Compound	Symmetry	Functional	Average transport spin polarization P (phonon scattering only) [%]	Maximum spin polarization of the phonon-limited current over all directions [%]	Magnitude of the mean phonon-limited current spin polarization [%]	Lowest principal resistivity ρ_min at 300 K (phonon scattering only) [μΩ·cm]
trigonal MnCo₃Ge₂	P3̄m1, no. 164	GGA-PBEsol	94	95	94	17.93